transition-state theory on r²SCAN+rVV10 run on isolated Ir adatom on F-passivated Si(111) with one F per top-layer Si atom (remark: this method missed its lab check on barriers; it lies within the top layers, so is no ordinary adatom; the saddle lies beneath the surface; may depend on the cell and k-mesh; an idealized termination) finished: rate per path of hopping in the easiest direction (25 °C) = 2000 s⁻¹, rate per path of hopping in the easiest direction (100 °C) = 130000 s⁻¹, rate per path of hopping in the easiest direction (250 °C) = 1.6e+07 s⁻¹, rate per path of hopping in the easiest direction (400 °C) = 2.3e+08 s⁻¹
r²SCAN+rVV10 run on HNMe2 adsorbed on β-Si3N4(10-10) with 4.5 NH2 and 4.5 NH per nm², coverage 0.76 per nm², intact (remark: not checked against measurements) finished: adsorption energy (negative if bound) = -0.57 eV
transition-state theory with Eckart tunneling on ωB97M-V//ωB97X-D3(BJ) run on gas-phase reaction WCl4F + HF → WCl3F2 + HCl (remark: this method missed its lab check on rates; strong spin-orbit coupling is left out) finished: log10 of the reaction probability per collision (100 °C, high-pressure limit) = -3.9, log10 of the reaction probability per collision (200 °C, high-pressure limit) = -3.9, log10 of the reaction probability per collision (300 °C, high-pressure limit) = -3.9, log10 of the reaction probability per collision (400 °C, high-pressure limit) = -3.9
r²SCAN+rVV10 run on OH-covered SiO2 (101) surface (α-cristobalite model) with 4.9 (Si-O)3Si-OH groups per nm², etch step (*NH)(*O)2SiF + HF(g) + NH3(g) → (*O)2SiF2···*NH2 + NH3(g) (HF adding across the Si-N back bond, with NH3 as the proton's relay; NH in place of one of the site's O neighbours), 1.63 nm² cell (remark: a proton is already shared or passed in the adsorbed state) finished: zero-point correction to the co-adsorption energy of both molecules before reaction = 0.22 eV
r²SCAN on HSE06 geometries run on monoclinic hafnium oxide (space group P21/c), F–Ti defect pair (F_O–Ti_Hf), charge 0, spin 1/2, on the O site with 3 Hf at a mean 2.08 Å, about C1 symmetry, nucleus: Hf with 7 O at 2.06 to 2.26 Å, 3.33 Å from the atom with the most spin finished: net spin on the atom (in its Voronoi cell) = 0.002 electrons
r²SCAN molecular dynamics run on initially clean W(110) with 1.2 O atoms added per nm², recoil ejection of W from the surface, kick along the outward normal to the W atom, which has 10 W-W and 1 W-O bonds to the surface and lies 1.16 Å below the highest atom, 0.85 nm² cell at 0 K, one trajectory after a recoil of 11.45 eV finished: magnetic moment within the W's atomic spheres (at 159.25 fs) = 4.35 μB, magnetic moment within the W's atomic spheres (at 207.25 fs) = 4.49 μB, magnetic moment within the W's atomic spheres (at 261.25 fs) = 4.53 μB
RPBE//rev-vdW-DF2 run on CH3O on MeCp-covered Rh(211) (MeCp coverage 1.7 nm⁻²), 1.78 nm² cell (remark: the same calculation in rev-vdW-DF2 missed its lab check on clean surfaces; the layer has a lower arrangement that the search missed) finished: formation energy (against CH4(g), H2O(g) and H2(g)) = 1.24 eV
HISS + one-dimensional multiphonon theory with HSE06 coupling run on cubic Y2O3 (space group Ia-3), vacancy of Y, on the Y site with 6 O neighbours at a mean 2.28 Å, net spin 0 μB at charge -1 and 1 μB at charge -2, in a metastable form at charge -1 (remark: one charge is never the lowest (negative U); a lower electronic state was found; one charge would lose its carrier to a band; the host also self-traps holes; other routes probably dominate; such values missed their lab check badly, and real capture can be far faster) finished: direct multiphonon capture cross-section at 300 K (hole capture at charge -2) = 1.2e-24 cm²
HSE run on monoclinic gallium oxide, Li–Sn defect pair (Li_Ga–Sn_Ga), charge +1, spin 1, on the Ga site with 4 O at a mean 1.84 Å and the Ga site with 6 O at a mean 2.00 Å, about Cs symmetry, nucleus: Sn with 6 O at 2.01 to 2.12 Å, part of the defect, 4.49 Å from the atom with the most spin (remark: the isotropic part lacks core polarization) finished: isotropic ¹¹⁹Sn hyperfine coupling a = 4.07 MHz, axial ¹¹⁹Sn hyperfine coupling b (A∥ = a + 2b) = -0.18 MHz
DD-PBE0 on HSE06 geometries run on ordered Hf0.5Zr0.5O2 (space group Pc), Al–Sc defect pair (Al_Zr–Sc_Hf), polar orthorhombic phase, Hf and Zr in alternate (001) planes, charge -1, spin 1/2, about C1 symmetry, nucleus: Sc with 7 O at 2.04 to 2.41 Å, part of the defect, 2.41 Å from the atom with the most spin (remark: this charge is never the stable one) finished: net spin on the atom (in its Voronoi cell) = -0.005 electrons
HSE06 ΔSCF on r²SCAN geometries run on amorphous ternary oxide containing gallium and zinc in a mole ratio of 1 to 1, Ga atom (with a share of the trapped electrons; neighbours O at 1.85, 1.85 and 1.94 Å; nearest metal Ga at 2.46 Å; 1.43 Å from the defect) at an O vacancy with one H 2.2 Å away (charge -1; as H on metal; the missing O was bonded to 2 Ga and 2 Zn; the metals nearest to the vacant site are Ga at 1.4 Å, Ga at 1.6 Å, Zn at 2.1 Å, Zn at 2.6 Å and Zn at 2.7 Å) (remark: not checked against measurements; a learned potential made the glass; metals trap two of the electrons; without the cell's charged background, about 0.2 eV higher per unit of positive charge) finished: core-level Ga 2p binding-energy shift (relative to its element's mean in the defect-free film) = -0.49 eV
HSE run on N vacancy plus H close to the interface between Si3N4 and a polar face of Al0.25Ga0.75N, 1.2 Å into the amorphous Si3N4 from interface 1, the metal face, (0001), of Al0.25Ga0.75N against Si3N4 (remark: one site in one model; one charge is only metastable; the glass itself may hold the carrier; the passivant doesn't stay bonded at the defect; its depth differs with its charge; this method missed its lab check) finished: transition level above valence band of Al0.25Ga0.75N (+4/+2) = 0.61 eV, transition level above valence band of Al0.25Ga0.75N (+3/+2) = 0.38 eV
HSE06 on r²SCAN+rVV10 geometries run on polar Pca2₁ phase of ZrO2 with 6.25 cat.% Sc and 3.12 cat.% W, stress-free, one quasi-random Zr29Sc2WO64 cell, uniform polarization reversal through the tetragonal structure (remark: not checked against measurements) finished: switching barrier = 34.5 meV per formula unit
harmonic transition-state theory on optB88-vdW//rev-vdW-DF2 run on reaction Ru(Me-amd)2(CO)2* → Ru(Me-amd)(CO)2* + Me-amd* on Al/Ru-terminated RuAl(110), Me-amd: N,N'-dimethylacetamidinate (remark: the same calculation in rev-vdW-DF2 missed its lab check on barriers) finished: log10 of the forward rate constant in s⁻¹ (200 °C) = 8.2, log10 of the forward rate constant in s⁻¹ (300 °C) = 9.1, log10 of the forward rate constant in s⁻¹ (400 °C) = 9.8, log10 of the backward rate constant in s⁻¹ (300 °C, per site at unit coverages) = 0.3, log10 of the reaction probability per collision from the gas (300 °C) = 0.0
LAK ΔSCF on r²SCAN geometries run on amorphous ternary oxide containing indium and gallium in a mole ratio of 1 to 5, Ga atom (with a share of the trapped electrons; neighbours O at 1.91, 1.92, 1.99 and 2.01 Å; nearest metal Ga at 2.80 Å; 1.83 Å from the defect) at an O vacancy holding one H (charge -1; as H on metal; the missing O was bonded to 4 Ga; nearest metals Ga at 1.4 Å, Ga at 1.8 Å, Ga at 2.3 Å, Ga at 2.5 Å and Ga at 3.3 Å) (remark: not checked against measurements; a learned potential made the glass; it may ionize in a larger cell; metals trap two of the electrons, and in HSE06 such forms are almost never as stable as charge +1; without the cell's charged background, about 0.2 eV higher per unit of positive charge) finished: core-level Ga 2p binding-energy shift (relative to its element's mean in the defect-free film) = -0.89 eV
HISS run on a C vacancy near the interface of SiO2 on 4H-SiC(11-20), 2.3 Å into the 4H-SiC from interface 1, at a site bonded to 4 Si (remark: one site in one model; shallow levels aren't counted; the carrier is trapped on other atoms nearby; involves a charge that breaks a bond of the interface's own) finished: stable charge with the Fermi level at the VBM of 4H-SiC = 2 e, stable charge with the Fermi level at the CBM of 4H-SiC = -2 e